DFT results

- Ge<sub>2</sub>C [I-4m2, tetragonal]: optB86b-vdW ΔE<sub>f</sub> 0.5 eV per atom
- HfPS [P4/nmm, tetragonal]: PBEsol ΔE<sub>f</sub> -1.3 eV per atom
- Ti<sub>2</sub>RuPtGa<sub>2</sub> [P-6m2, hexagonal]: OFR2 (remark: doubtful: it includes the strain energy of another functional's geometry) ΔE<sub>f</sub> -0.7 eV per atom
- B4PBiSb2 [R3m]: PET-MAD-S 1.6 (machine-learned potential) ΔE<sub>f</sub> 0.4 eV per atom
- MgPtPd<sub>2</sub> [P4/mmm, tetragonal]: rSCAN (remark: doubtful: it includes the strain energy of another functional's geometry) ΔE<sub>f</sub> -0.5 eV per atom
- MgYPt<sub>2</sub> [Fm-3m, cubic]: TM ΔE<sub>f</sub> -0.9 eV per atom
- GeSiC<sub>3</sub> [R-3m, rhombohedral]: optB88-vdW ΔE<sub>f</sub> 0.4 eV per atom
- TiTaC [R3m]: HSE06 ΔE<sub>f</sub> -0.7 eV per atom
- ordered CuAl<sub>0.5</sub>In<sub>0.5</sub>Se<sub>0.5</sub>S<sub>0.5</sub>Te [P1, triclinic]: PET-MAD-S 1.6+D3(BJ) (machine-learned potential) ΔE<sub>f</sub> -0.5 eV per atom
- Cu<sub>2</sub>CdGeS<sub>3</sub>Se [Cm, monoclinic]: PBEsol ΔE<sub>f</sub> -0.4 eV per atom
- Ru3RhAl4 [Pmmm]: HSE06 (remark: doubtful: it includes the strain energy of another functional's geometry) ΔE<sub>f</sub> -1.0 eV per atom
- Y4RuCu3 [P4/mmm]: PBEsol ΔE<sub>f</sub> -0.3 eV per atom